Simulation summary

the aqueous conversion of [Co(C2H6O2)(H2O)4]²⁺ (octahedral, quartet, ligand bound by 2 alcohol OH, protonated at coordinated alcohol O ×2) to [Co(C2H6O2)(H2O)5]²⁺ (octahedral, quartet, ligand bound by 1 alcohol OH, protonated at alcohol O and coordinated alcohol O), balanced by liquid water; ligand, in any protonation state: ethylene glycol by ωB97M-V/SMD//B3LYP-D4 with 12 explicit outer waters and a learned potential's vibrations (remark: not checked against measurements; unsure by about 10 kJ/mol; a structure keeps a stray imaginary mode) => Gibbs energy change under standard-state conditions at 25 °C 2.0 kJ/mol
aqueous conversion of [Co(C3H2O4)(OH)(H2O)3]⁻ (octahedral, quartet, ligand bound by 2 carboxyl O) to [Co(C3H2O4)(OH)(H2O)]⁻ (tetrahedral, quartet, ligand bound by 2 carboxyl O), balanced by liquid water; ligand, in any protonation state: malonate by PBE0-D3(BJ)/SMD//B3LYP-D4 with no outer waters (remark: not checked against measurements) => Gibbs energy change under standard-state conditions at 25 °C -20.2 kJ/mol
aqueous conversion of [Sn(NO3)(H2O)3]⁺ (roughly square pyramidal, singlet, ligand bound by 2 O) to [Sn(NO3)(H2O)2]⁺ (pyramidal, with the ion at the apex, singlet, ligand bound by 2 O), balanced by liquid water; ligand, in any protonation state: nitrate by PBE0-D3(BJ)/SMD//B3LYP-D4 with no outer waters (remark: not checked against measurements) => Gibbs energy change under standard-state conditions at 25 °C 5.2 kJ/mol
aqueous conversion of [Hf(SO4)(OH)2(H2O)3] (distorted octahedral, singlet, ligand bound by 1 sulfuryl O) to [Hf(SO4)(OH)2(H2O)2] (octahedral, singlet, ligand bound by 2 sulfuryl O), balanced by liquid water; ligand, in any protonation state: sulfate by PBE0-D3(BJ)/SMD//B3LYP-D4 with no outer waters (remark: not checked against measurements) => Gibbs energy change under standard-state conditions at 25 °C 7.6 kJ/mol
aqueous conversion of [SbCl4(H2O)]⁻ (distorted square pyramidal, singlet) to [SbCl4]⁻ (seesaw, singlet), reaction balanced with liquid water by LC-ωPBE-D3(BJ)/SMD//B3LYP-D4 with no outer waters (remark: not checked against measurements) => Gibbs energy change under standard-state conditions at 25 °C -13.6 kJ/mol
aqueous conversion of [In(OH)2(H2O)4]⁺ (octahedral, singlet) to [In(OH)2(H2O)5]⁺ (pentagonal bipyramidal, singlet), reaction balanced with liquid water by PBE0-D3(BJ)/SMD//B3LYP-D4 with no outer waters (remark: not checked against measurements) => Gibbs energy change under standard-state conditions at 25 °C 17.9 kJ/mol
aqueous conversion of [B(HPO4)(OH)2]⁻ (trigonal planar, singlet, ligand bound by 1 phosphoryl O, protonated at phosphoryl O) to [B(HPO4)(OH)2(H2O)]⁻ (tetrahedral, singlet, ligand bound by 1 phosphoryl O, protonated at phosphoryl O), balanced by liquid water; ligand, in any protonation state: phosphate by r2SCAN-D4/SMD//B3LYP-D4 with no outer waters (remark: not checked against measurements) => Gibbs energy change under standard-state conditions at 25 °C 29.2 kJ/mol
aqueous conversion of [Sn(C2H4O7P2)(H2O)2]²⁻ (distorted seesaw, singlet, ligand bound by 2 phosphoryl O, protonated at alcohol O) to [Sn(C2H4O7P2)]²⁻ (trigonal pyramidal, singlet, ligand bound by 1 alcohol O and 2 phosphoryl O, protonated at phosphoryl O), balanced by liquid water; ligand, in any protonation state: 1-hydroxyethane-1,1-diphosphonate by r2SCAN-D4/SMD//B3LYP-D4 with no outer waters (remark: not checked against measurements) => Gibbs energy change under standard-state conditions at 25 °C -10.3 kJ/mol
aqueous conversion of [TiOCl(H2O)4]⁺ (distorted octahedral, singlet) to [TiOCl(H2O)3]⁺ (trigonal bipyramidal, singlet), reaction balanced with liquid water by PBE0-D3(BJ)/SMD//B3LYP-D4 with no outer waters (remark: not checked against measurements) => Gibbs energy change under standard-state conditions at 25 °C 11.6 kJ/mol
aqueous conversion of [Cu(C5H7NO4)(H2O)]⁻ (distorted T-shaped, singlet, ligand bound by 1 amine N and 1 carboxyl O) to [Cu(C5H7NO4)(H2O)2]⁻ (T-shaped, singlet, ligand bound by 1 amine N), balanced by liquid water; ligand, in any protonation state: L-glutamate by r2SCAN-D4/SMD//B3LYP-D4 with no outer waters (remark: not checked against measurements) => Gibbs energy change under standard-state conditions at 25 °C 6.3 kJ/mol
aqueous conversion of [Ni(NH3)2(OH)(H2O)3]⁺ (octahedral, triplet) to [Ni(NH3)2(OH)(H2O)]⁺ (square planar, singlet), reaction balanced with liquid water by ωB97M-V/SMD//B3LYP-D4 with no outer waters (remark: not checked against measurements) => Gibbs energy change under standard-state conditions at 25 °C 48.2 kJ/mol
aqueous conversion of [Ni(C2H4O7P2)(H2O)4]²⁻ (octahedral, triplet, ligand bound by 2 phosphoryl O, protonated at alcohol O) to [Ni(C2H4O7P2)(H2O)3]²⁻ (square pyramidal, triplet, ligand bound by 2 phosphoryl O, protonated at alcohol O), balanced by liquid water; ligand, in any protonation state: 1-hydroxyethane-1,1-diphosphonate by LC-ωPBE-D3(BJ)/SMD//B3LYP-D4 with no outer waters (remark: not checked against measurements) => Gibbs energy change under standard-state conditions at 25 °C 13.6 kJ/mol
aqueous conversion of [Al(C6H4O2)2(H2O)2]⁻ (octahedral, singlet, ligand bound by 4 phenolic O) to [Al(C6H4O2)(C6H5O2)(OH)]⁻ (tetrahedral, singlet, ligand bound by 3 phenolic O, protonated at phenolic O), balanced by liquid water; ligand, in any protonation state: catecholate by PBE0-D3(BJ)/SMD//B3LYP-D4 with no outer waters (remark: not checked against measurements) => Gibbs energy change under standard-state conditions at 25 °C 6.8 kJ/mol
the aqueous conversion of [Hf(CH3O3S)(OH)3(H2O)2] (distorted octahedral, singlet, ligand bound by 1 sulfuryl O) to [Hf(CH3O3S)(OH)3(H2O)3] (capped octahedral, singlet, ligand bound by 1 sulfuryl O), balanced by liquid water; ligand, in any protonation state: methanesulfonate by LC-ωPBE-D3(BJ)/SMD//B3LYP-D4 with no outer waters (remark: not checked against measurements) => Gibbs energy change under standard-state conditions at 25 °C 28.7 kJ/mol
aqueous conversion of [Ti(C5H8NO2)(OH)3(H2O)] (distorted octahedral, singlet, ligand bound by 1 amine N and 1 carboxyl O) to [Ti(C5H8NO2)(OH)3] (trigonal bipyramidal, singlet, ligand bound by 1 amine N and 1 carboxyl O), balanced by liquid water; ligand, in any protonation state: L-prolinate by LC-ωPBE-D3(BJ)/SMD//B3LYP-D4 with no outer waters (remark: not checked against measurements) => Gibbs energy change under standard-state conditions at 25 °C 6.1 kJ/mol
aqueous conversion of [Ce(C2H6O7P2)(H2O)7]²⁺ (tricapped trigonal prismatic, singlet, ligand bound by 2 phosphoryl O, protonated at alcohol O and phosphoryl O ×2) to [Ce(C2H7O7P2)(OH)(H2O)5]²⁺ (square antiprismatic, singlet, ligand bound by 2 phosphoryl O, protonated at alcohol O and phosphoryl O ×3), balanced by liquid water; ligand, in any protonation state: 1-hydroxyethane-1,1-diphosphonate by r2SCAN-D4/SMD//B3LYP-D4 with no outer waters (remark: not checked against measurements) => Gibbs energy change under standard-state conditions at 25 °C 12.9 kJ/mol
aqueous conversion of [Ta(C3H2O4)(OH)3(H2O)] (distorted octahedral, singlet, ligand bound by 2 carboxyl O) to [Ta(C3H3O4)(OH)4(H2O)] (octahedral, singlet, ligand bound by 1 carboxyl O, protonated at carboxyl O), balanced by liquid water; ligand, in any protonation state: malonate by ωB97M-V/SMD//B3LYP-D4 with no outer waters (remark: not checked against measurements) => Gibbs energy change under standard-state conditions at 25 °C 15.9 kJ/mol
aqueous conversion of [Mn(C3H4N2)(OH)(H2O)4]⁺ (octahedral, sextet, ligand bound by 1 ring N, protonated at ring N) to [Mn(C3H4N2)(OH)(H2O)3]⁺ (trigonal bipyramidal, sextet, ligand bound by 1 ring N, protonated at ring N), balanced by liquid water; ligand, in any protonation state: pyrazole by LC-ωPBE-D3(BJ)/SMD//B3LYP-D4 with no outer waters (remark: not checked against measurements) => Gibbs energy change under standard-state conditions at 25 °C -1.3 kJ/mol
aqueous conversion of [TiO(CH4N2O)(OH)2(H2O)2] (distorted octahedral, singlet, ligand bound by 1 carbonyl O) to [Ti(CH4N2O)(OH)4] (trigonal bipyramidal, singlet, ligand bound by 1 carbonyl O), balanced by liquid water; ligand, in any protonation state: urea by PBE0-D3(BJ)/SMD//B3LYP-D4 with no outer waters (remark: not checked against measurements) => Gibbs energy change under standard-state conditions at 25 °C -18.6 kJ/mol
the aqueous conversion of [TiCl(OH)4]⁻ (trigonal bipyramidal, singlet) to [TiOCl(OH)2(H2O)2]⁻ (octahedral, singlet), balanced by liquid water by LC-ωPBE-D3(BJ)/SMD//B3LYP-D4 with no outer waters (remark: not checked against measurements) => Gibbs energy change under standard-state conditions at 25 °C 21.4 kJ/mol
the aqueous conversion of [In(HP2O7)(OH)(H2O)3]⁻ (octahedral, singlet, ligand bound by 2 phosphoryl O, protonated at phosphoryl O) to [In(HP2O7)(OH)(H2O)2]⁻ (trigonal bipyramidal, singlet, ligand bound by 2 phosphoryl O, protonated at phosphoryl O), balanced by liquid water; ligand, in any protonation state: pyrophosphate by r2SCAN-D4/SMD//B3LYP-D4 with no outer waters (remark: not checked against measurements) => Gibbs energy change under standard-state conditions at 25 °C 20.7 kJ/mol
aqueous conversion of [Ta(C2O4)(OH)4]⁻ (distorted octahedral, singlet, ligand bound by 2 carboxyl O) to [Ta(C2O4)(OH)4(H2O)]⁻ (pentagonal bipyramidal, singlet, ligand bound by 2 carboxyl O), balanced by liquid water; ligand, in any protonation state: oxalate by PBE0-D3(BJ)/SMD//B3LYP-D4 with no outer waters (remark: not checked against measurements) => Gibbs energy change under standard-state conditions at 25 °C 33.1 kJ/mol
aqueous conversion of [Fe(C2H3N3)(H2O)5]³⁺ (octahedral, sextet, ligand bound by 1 ring N, protonated at ring N) to [Fe(C2H4N3)(OH)(H2O)4]³⁺ (octahedral, sextet, ligand bound by 1 ring N, protonated at ring N ×2), balanced by liquid water; ligand, in any protonation state: 1,2,4-triazole by LC-ωPBE-D3(BJ)/SMD//B3LYP-D4 with no outer waters (remark: not checked against measurements) => Gibbs energy change under standard-state conditions at 25 °C 3.4 kJ/mol
aqueous conversion of [Fe(C6H4O2)(OH)(H2O)3] (distorted octahedral, sextet, ligand bound by 2 phenolic O) to [Fe(C6H5O2)(OH)2(H2O)3] (octahedral, sextet, ligand bound by 1 phenolic O, protonated at phenolic O), balanced by liquid water; ligand, in any protonation state: catecholate by LC-ωPBE-D3(BJ)/SMD//B3LYP-D4 with no outer waters (remark: not checked against measurements) => Gibbs energy change under standard-state conditions at 25 °C 22.0 kJ/mol
aqueous conversion of [Fe(C4H4O5)(H2O)4]⁺ (octahedral, sextet, ligand bound by 1 alcohol O and 1 carboxyl O, protonated at carboxyl O) to [Fe(C4H5O5)(OH)(H2O)3]⁺ (octahedral, sextet, ligand bound by 1 alcohol OH and 1 carboxyl O, protonated at carboxyl O and coordinated alcohol O), balanced by liquid water; ligand, in any protonation state: L-malate by ωB97M-V/SMD//B3LYP-D4 with 12 explicit outer waters and a learned potential's vibrations (remark: not checked against measurements; unsure by about 10 kJ/mol) => Gibbs energy change under standard-state conditions at 25 °C 25.0 kJ/mol
aqueous conversion of [TeCl3(OH)(H2O)] (distorted square pyramidal, singlet) to [TeCl3(OH)(H2O)2] (octahedral, singlet), reaction balanced with liquid water by PBE0-D3(BJ)/SMD//B3LYP-D4 with no outer waters (remark: not checked against measurements) => Gibbs energy change under standard-state conditions at 25 °C 10.1 kJ/mol
aqueous conversion of [In(C5H7O2)(OH)(H2O)3]⁺ (octahedral, singlet, ligand bound by 2 carbonyl O) to [In(C5H7O2)(OH)(H2O)2]⁺ (trigonal bipyramidal, singlet, ligand bound by 2 carbonyl O), balanced by liquid water; ligand, in any protonation state: acetylacetonate by PBE0-D3(BJ)/SMD//B3LYP-D4 with no outer waters (remark: not checked against measurements) => Gibbs energy change under standard-state conditions at 25 °C 12.8 kJ/mol
aqueous conversion of [Co(C2H7O7P2)(H2O)4]⁺ (octahedral, quartet, ligand bound by 2 phosphoryl O, protonated at alcohol O and phosphoryl O ×3) to [Co(C2H7O7P2)(H2O)5]⁺ (octahedral, quartet, ligand bound by 1 phosphoryl O, protonated at alcohol O and phosphoryl O ×3), balanced by liquid water; ligand, in any protonation state: 1-hydroxyethane-1,1-diphosphonate by ωB97M-V/SMD//B3LYP-D4 with 12 explicit outer waters and a learned potential's vibrations (remark: not checked against measurements; unsure by about 10 kJ/mol) => Gibbs energy change under standard-state conditions at 25 °C 5.0 kJ/mol
aqueous conversion of [Ce(C6H4O2)(H2O)7]⁺ (tricapped trigonal prismatic, doublet, ligand bound by 2 phenolic O) to [Ce(C6H4O2)(H2O)7]⁺ (dodecahedral, doublet, ligand bound by 1 phenolic O), ligand, in any protonation state: catecholate by r2SCAN-D4/SMD//B3LYP-D4 with no outer waters (remark: not checked against measurements; Ce's f orbital was held fixed, which can move it by several kJ/mol) => Gibbs energy change under standard-state conditions at 25 °C 13.0 kJ/mol
aqueous conversion of [Hf(C3H2O4)(OH)3(H2O)]⁻ (octahedral, singlet, ligand bound by 2 carboxyl O) to [Hf(C3H2O4)(OH)3(H2O)2]⁻ (octahedral, singlet, ligand bound by 1 carboxyl O), balanced by liquid water; ligand, in any protonation state: malonate by ωB97M-V/SMD//B3LYP-D4 with 12 explicit outer waters and a learned potential's vibrations (remark: not checked against measurements; unsure by about 10 kJ/mol) => Gibbs energy change under standard-state conditions at 25 °C 15.0 kJ/mol
aqueous conversion of [Zn(C2O4)(OH)(H2O)2]⁻ (distorted trigonal bipyramidal, singlet, ligand bound by 2 carboxyl O) to [Zn(C2O4)(OH)(H2O)]⁻ (tetrahedral, singlet, ligand bound by 2 carboxyl O), balanced by liquid water; ligand, in any protonation state: oxalate by LC-ωPBE-D3(BJ)/SMD//B3LYP-D4 with no outer waters (remark: not checked against measurements) => Gibbs energy change under standard-state conditions at 25 °C -8.2 kJ/mol
the aqueous conversion of [ZrF(H2O)7]³⁺ (dodecahedral, singlet) to [ZrF(H2O)8]³⁺ (tricapped trigonal prismatic, singlet), balanced by liquid water by PBE0-D3(BJ)/SMD//B3LYP-D4 with no outer waters (remark: not checked against measurements) => Gibbs energy change under standard-state conditions at 25 °C 24.6 kJ/mol